Compound	System	Functional	Remark	Result
unsupported (011) nanosheet comprising 8 cationic layers of orthorhombic Pca21-HfO2	spontaneous polarization along c, positive termination takes up 2 OH⁻ and negative termination 2 H⁺, both per 37 Å²	r2SCAN+rVV10	not checked against measurements; it may have no barrier to the lower form; only metastable	effective coordination number in cation layer 1 (counted from the polarization's positive face) 5.6; effective coordination number in cation layer 2 (counted from the polarization's positive face) 6.5; effective coordination number in cation layer 3 (counted from the polarization's positive face) 6.6; effective coordination number in cation layer 4 (counted from the polarization's positive face) 6.9; effective coordination number in cation layer 5 (counted from the polarization's positive face) 7.0; effective coordination number in cation layer 6 (counted from the polarization's positive face) 6.8
freestanding (010)-oriented monoclinic Hf0.5Zr0.5O2 (P21/c) thin film with a thickness of 8 cation layers	Hf and Zr ordered on alternating planes, unpassivated	r2SCAN+rVV10	not checked against measurements	effective coordination number in cation layer 1 (counted from the face with the higher vacuum level) 5.2; effective coordination number in cation layer 2 (counted from the face with the higher vacuum level) 6.5; effective coordination number in cation layer 3 (counted from the face with the higher vacuum level) 6.6; effective coordination number in cation layer 4 (counted from the face with the higher vacuum level) 6.7; effective coordination number in cation layer 5 (counted from the face with the higher vacuum level) 6.7; effective coordination number in cation layer 6 (counted from the face with the higher vacuum level) 6.6